| Crystal | Space group | System | Functional | Result |
|---|---|---|---|---|
| TiHfGe2Si2 | F222 | - | GGA-PBEsol | longest center-to-vertex distance in the Ge coordination polyhedron 2.915 angstrom |
| In4PAs3 | Amm2 | - | PET-MAD-S 1.6 (machine-learned potential) | isotropic shear modulus μ (Hill approximation) 24.99 GPa; isotropic Young's modulus in the Voigt–Reuss–Hill (VRH) scheme 65.53 GPa; Poisson's ratio from the Hill-averaged bulk and shear moduli 0.311; Vickers hardness predicted by an empirical model 3.774 GPa; speed of sound (longitudinal, polycrystalline) 4.125 km s⁻¹; transverse sound velocity vt of the polycrystalline aggregate 2.160 km s⁻¹ |
| V2TiHfO8 | Pm | - | GGA-PBEsol | V/N 17 Å3/atom |
| WSSe | - | atomically thin sheet | WC | hole eff. mass (directional harmonic avg.) 0.414 m_0 |